Simulation summary

compound	case	functional	result
first transition state in the aqueous cleavage of the Si-O bond of Si(OH)3-OSi(OH)3 (a cluster model of SiO2) by water (helped by ethylenediamine)	3 further explicit waters, etchant at 1 mol/L, associative path; at this point: Si-O forms and H transfer	B3LYP-D4/C-PCM	length of the Si–O bond to the leaving group 1.637 angstrom; imag. freq. (abs. value) 123 cm⁻¹; interatomic distance r(Si-O) for the developing bond 2.111 angstrom; angle between the forming bond and the leaving-group bond 83 deg
gas-phase reaction Si(CH3)3(N(CH3)2) + Si(OOH)(OSiH3)3 → Si(CH3)3(OOSi(OSiH3)3) + HN(CH3)2	second reactant: a molecular model of a hydroperoxide; surface modeled: silica	ωB97X-D3(BJ)	new Si–O bond length in the first product 1.70 angstrom; first-product Mayer bond order for the newly created Si–O bond 0.92; Hirshfeld atomic charge of the silicon at the reaction centre in the first product 0.44 e; interatomic distance R(H-N) of the newly created bond in the second product 1.01 angstrom; Mayer bond index for the H-N bond formed in the second product 0.98
initial intermediate in aqueous-phase Si–O bond breaking by HF₂⁻ in the Si(OSiH₃)₂Cl–OSiH₃ cluster model of SiO₂	3 further explicit waters, etchant at 1 mol/L, associative path; at this point: adduct	B3LYP-D4/C-PCM	length of the Si–O bond to the leaving group 1.632 angstrom; length of the new Si-F bond 1.730 angstrom; angle of the new bond relative to the bond to the leaving group 92 deg
fourth transition state in the aqueous cleavage of the Si-O bond of SiF3-OB(OH)2 (a cluster model of borosilicate glass) by water (helped by H3PO4)	3 further explicit waters, etchant at 1 mol/L, associative path; at this point: Si-O breaks	B3LYP-D4/C-PCM	length of the Si–O bond to the leaving group 2.184 angstrom; imag. freq. (abs. value) 140 cm⁻¹
gas-phase encounter complex of CH₃CH₂OH and SiCl(OSiH₃)₃ leading to HCl and Si(OSiH₃)₃(OCH₂CH₃)	singlet; second reactant: a molecular model of a chloride; surface modeled: silica	ωB97X-D3(BJ)	Si–O distance (bond formed in the reaction) 3.12 angstrom; Mayer bond index of the Si-O bond that the reaction creates 0.00
intermediate in the aqueous cleavage of the Si-O bond of Si(OH)2-O in the ring Si(OH)2O(SiH2O)2 (a cluster model of strained SiO2) by F⁻	3 further explicit waters, etchant at 1 mol/L, associative path; at this point: adduct	B3LYP-D4/C-PCM	length of the Si–O bond to the leaving group 1.678 angstrom; length of the new Si-F bond 1.783 angstrom; angle of the new bond relative to the bond to the leaving group 88 deg
TS3 structure on the aqueous-phase pathway for Si–O scission of Si(OH)F₂-OSi(OH)₃ (a molecular model of SiO₂) by the HF₂⁻ anion	3 further explicit waters, etchant at 1 mol/L, associative path; at this point: H transfer	B3LYP-D4/C-PCM	length of the Si–O bond to the leaving group 1.887 angstrom; imag. freq. (abs. value) 555 cm⁻¹
first transition state in the aqueous cleavage of the Si-O bond of SiF3-OAs(OH)2 (a cluster model of arsenic-doped oxide) by HF	3 further explicit waters, etchant at 1 mol/L, associative path; at this point: Si-F forms and H transfer	B3LYP-D4/C-PCM	length of the Si–O bond to the leaving group 1.595 angstrom; imag. freq. (abs. value) 107 cm⁻¹; interatomic distance r(Si-F) for the developing bond 2.405 angstrom; angle between the forming bond and the leaving-group bond 81 deg
SiO₂ model cluster Si(OH)₃-OSi(OH)₃ at the second transition state of its silicon–oxygen bond scission by HF in aqueous medium	3 further explicit waters, etchant at 1 mol/L, associative path; at this point: H transfer	B3LYP-D4/C-PCM	length of the Si–O bond to the leaving group 1.844 angstrom; imag. freq. (abs. value) 541 cm⁻¹
third transition state in the aqueous cleavage of the Si-O bond of Si(OSiH3)(OH)2-OSiH3 (a cluster model of SiO2) by water (helped by NH4⁺)	3 further explicit waters, etchant at 1 mol/L, associative path; at this point: H transfer	B3LYP-D4/C-PCM	length of the Si–O bond to the leaving group 1.878 angstrom; imag. freq. (abs. value) 554 cm⁻¹
third transition state in the aqueous cleavage of the Si-O bond of Si(OSi(OH)3)(OH)2-OSi(OH)3 (a cluster model of SiO2) by HF with H3O⁺	3 further explicit waters, etchant at 1 mol/L, its parts already together, associative path; at this point: H transfer	B3LYP-D4/C-PCM	length of the Si–O bond to the leaving group 1.874 angstrom; imag. freq. (abs. value) 534 cm⁻¹
second transition state in the aqueous cleavage of the Si-O bond of SiH3-OSiH3 (a cluster model of hydrogen silsesquioxane) by HF	3 further explicit waters, etchant at 1 mol/L, associative path; at this point: 2 H transfers	B3LYP-D4/C-PCM	length of the Si–O bond to the leaving group 1.840 angstrom; imag. freq. (abs. value) 509 cm⁻¹
first transition state in the aqueous cleavage of the Si-O bond of Si(OH)2-O in the ring Si(OH)2O(Si(OH)2O) (a cluster model of strained SiO2) by HF	3 further explicit waters, etchant at 1 mol/L, associative path; at this point: Si-F forms and H transfer	B3LYP-D4/C-PCM	length of the Si–O bond to the leaving group 1.697 angstrom; imag. freq. (abs. value) 157 cm⁻¹; interatomic distance r(Si-F) for the developing bond 2.347 angstrom; angle between the forming bond and the leaving-group bond 171 deg
transition state of the gas-phase reaction Hf(CH3O)3Cp + cyclo[OSiH2OSiH2] → Hf(OSiH2OSiH2OCH3)(CH3O)2Cp	singlet path, step 2 of 2; second reactant: a molecular model of a siloxane ring of two Si; surface modeled: silica	ωB97X-D3(BJ)	Si–O distance (bond formed in the reaction) 1.81 angstrom; Mayer bond index of the Si-O bond that the reaction creates 0.68
the first transition state in the aqueous cleavage of the Si-O bond of Si(OH)3-OSiH3 (a cluster model of SiO2) by F⁻ with NH4⁺	3 further explicit waters, etchant at 1 mol/L, its parts already together, associative path; at this point: Si-F forms	B3LYP-D4/C-PCM	length of the Si–O bond to the leaving group 1.669 angstrom; imag. freq. (abs. value) 154 cm⁻¹; interatomic distance r(Si-F) for the developing bond 2.159 angstrom; angle between the forming bond and the leaving-group bond 175 deg
second transition state in the aqueous cleavage of the Si-O bond of Si(OSiH3)2(OH)-OSiH3 (a cluster model of SiO2) by H2O2 (keeping its O-O bond)	3 further explicit waters, etchant at 1 mol/L, associative path; at this point: H transfer	B3LYP-D4/C-PCM	length of the Si–O bond to the leaving group 1.844 angstrom; imag. freq. (abs. value) 538 cm⁻¹